Calculated properties

| compound | space group | case | method | remark | result |
|---|---|---|---|---|---|
| La2MgMnO6 | P21/c | temperature: 300, grain: 20 | Boltzmann equation in r2SCAN+U | without scattering by spins | average lattice thermal conductivity at 300 K from the Boltzmann transport equation with r2SCAN+U 3.81 W/mK; lattice thermal conductivity along the least conductive direction at 300 K (BTE, r2SCAN+U) 3.15 W/mK; lattice thermal conductivity anisotropy κ_max/κ_min at 300 K (r2SCAN+U, BTE) 1.36; mean phonon thermal conductivity κph at 300 K and 20 nm grain size calculated using r2SCAN with a Hubbard U correction 2.09 W/mK |
| Mg3WO6 | R-3 | temperature: 300 | Boltzmann equation in r2SCAN+U | - | average lattice thermal conductivity at 300 K from the Boltzmann transport equation with r2SCAN+U 3.65 W/mK; lattice thermal conductivity along the least conductive direction at 300 K (BTE, r2SCAN+U) 3.39 W/mK; lattice thermal conductivity anisotropy κ_max/κ_min at 300 K (r2SCAN+U, BTE) 1.12; average frequency-normalised phonon broadening at 300 K at the r2SCAN+U level 3.7 %; relative coherence contribution to the lattice thermal conductivity at 300 K (r2SCAN+U) 21.71 % |
| MnFeSiO4 | Pnma | temperature: 300 | Boltzmann equation in r2SCAN+U | without scattering by spins | average lattice thermal conductivity at 300 K from the Boltzmann transport equation with r2SCAN+U 3.59 W/mK; lattice thermal conductivity κl along the lowest-conductivity direction, calculated with r²SCAN+U at 300 K 2.22 W/mK; κ_lat anisotropy (most conductive over least conductive direction) at T = 300 K calculated with r2SCAN+U 2.01 |
| orthorhombic lanthanum molybdenum oxide (LaMoO3) | Pnma | temperature: 300, grain: 50 | Boltzmann equation in r2SCAN+U | without scattering by spins | average lattice thermal conductivity at 300 K from the Boltzmann transport equation with r2SCAN+U 5.22 W/mK; lattice thermal conductivity along the least conductive direction at 300 K (BTE, r2SCAN+U) 5.01 W/mK; lattice thermal conductivity anisotropy κ_max/κ_min at 300 K (r2SCAN+U, BTE) 1.06; mean phonon thermal conductivity κph at 300 K and 50 nm grain size calculated using r2SCAN with a Hubbard U correction 3.0 W/mK |
| monoclinic NaNiO2 | - | temperature: 300, grain: 20 | Boltzmann equation in r2SCAN+U | without scattering by spins | average lattice thermal conductivity at 300 K from the Boltzmann transport equation with r2SCAN+U 17.04 W/mK; lattice thermal conductivity along the least conductive direction at 300 K (BTE, r2SCAN+U) 8.30 W/mK; lattice thermal conductivity anisotropy κ_max/κ_min at 300 K (r2SCAN+U, BTE) 3.57; mean phonon thermal conductivity κph at 300 K and 20 nm grain size calculated using r2SCAN with a Hubbard U correction 8.52 W/mK |
| orthorhombic V3Si2O8 | Cmce | - | Boltzmann equation in r2SCAN+U+rVV10 | without scattering by spins | average lattice thermal conductivity at 300 K from the Boltzmann transport equation with r2SCAN+U 13.33 W/mK; average lattice thermal conductivity at 300 K for a grain size of 20 nm (r2SCAN+U+rVV10) 4.29 W/mK |
| yavapaiite-type BaGe(PO4)2 | C2/m | temperature: 300 | Boltzmann equation in r2SCAN+U | - | average lattice thermal conductivity at 300 K from the Boltzmann transport equation with r2SCAN+U 3.52 W/mK; lattice thermal conductivity κl along the lowest-conductivity direction, calculated with r²SCAN+U at 300 K 2.30 W/mK; κ_lat anisotropy (most conductive over least conductive direction) at T = 300 K calculated with r2SCAN+U 2.27; average frequency-normalised phonon broadening at 300 K at the r2SCAN+U level 2.2 %; relative contribution of phonon coherences to the lattice thermal conductivity at 300 K (BTE, r2SCAN+U) 6.93 % |
| rhombohedral magnesium nickel oxide (MgNi4O8) | R-3m | temperature: 300, grain: 1 | Boltzmann equation in r2SCAN+U | without scattering by spins | average lattice thermal conductivity at 300 K from the Boltzmann transport equation with r2SCAN+U 32.80 W/mK; lattice thermal conductivity along the least conductive direction at 300 K (BTE, r2SCAN+U) 9.66 W/mK; lattice thermal conductivity anisotropy κ_max/κ_min at 300 K (r2SCAN+U, BTE) 4.59; average lattice thermal conductivity at 300 K for a grain size of 1 nm (BTE, r2SCAN+U) 1.60 W/mK |
| rhombohedral Cu3Mg(OH)6Cl2 | R-3m | temperature: 300, grain: 50 | Boltzmann equation in r2SCAN+U | without scattering by spins | average lattice thermal conductivity at 300 K from the Boltzmann transport equation with r2SCAN+U 6.36 W/mK; lattice thermal conductivity along the least conductive direction at 300 K (BTE, r2SCAN+U) 5.56 W/mK; lattice thermal conductivity anisotropy κ_max/κ_min at 300 K (r2SCAN+U, BTE) 1.43; mean phonon thermal conductivity κph at 300 K and 50 nm grain size calculated using r2SCAN with a Hubbard U correction 3.8 W/mK |
| trigonal BiNiIO6 | P312 | temperature: 300 | Boltzmann equation in r2SCAN+U | without scattering by spins | average lattice thermal conductivity at 300 K from the Boltzmann transport equation with r2SCAN+U 5.03 W/mK; lattice thermal conductivity κl along the lowest-conductivity direction, calculated with r²SCAN+U at 300 K 4.83 W/mK; κ_lat anisotropy (most conductive over least conductive direction) at T = 300 K calculated with r2SCAN+U 1.06 |
| Gd3CuO6 | P-1 | temperature: 300, grain: 50 | Boltzmann equation in r2SCAN+U | without scattering by spins | average lattice thermal conductivity at 300 K from the Boltzmann transport equation with r2SCAN+U 3.69 W/mK; lattice thermal conductivity along the least conductive direction at 300 K (BTE, r2SCAN+U) 3.09 W/mK; lattice thermal conductivity anisotropy κ_max/κ_min at 300 K (r2SCAN+U, BTE) 1.33; mean phonon thermal conductivity κph at 300 K and 50 nm grain size calculated using r2SCAN with a Hubbard U correction 2.4 W/mK |
| cubic copper chromium oxide (Cu6CrO8) | Fm-3m | temperature: 300 | Boltzmann equation in r2SCAN+U | without scattering by spins | average lattice thermal conductivity at 300 K from the Boltzmann transport equation with r2SCAN+U 11.94 W/mK; lattice thermal conductivity along the least conductive direction at 300 K (BTE, r2SCAN+U) 11.94 W/mK; lattice thermal conductivity anisotropy κ_max/κ_min at 300 K (r2SCAN+U, BTE) 1.00 |